1. Sr2SiS4 in Ama2: r2SCAN net spin moment 0.0 μB per atom
2. Na4MnOF4 in P4/nmm: r2SCAN+U average volume per atom 12 Å^3/atom
3. indium hafnium tungsten oxide (In2HfWO8) in P2: r2SCANh net spin moment 0.0 μB per atom
4. Cu(NO3)2 in C2/c: PBEsol bandwidth of the frontier d states 1.29 eV, largest transfer integral within the frontier d-band manifold 0.153 eV, electronic dimensionality from the connectivity of the dominant hopping integrals 2, energy spread of the frontier d-orbital levels 0.00 eV